Computed values

formula & system & functional & remark & average reaction energy from zero to this coverage [eV] \\
\hline
Ge(100)-(2×1), with one OH and one H on each dimer, and every OH on the same side of the row, after replacing 1.6 OH per nm² by F & reaction OH(surface) + 1/2 F2(g) → F(surface) + 1/2 O2(g) + 1/2 H2(g), 1.28 nm² cell & HSE06//r²SCAN+rVV10 & r2SCAN+rVV10 missed its lab check on metals & -0.58 \\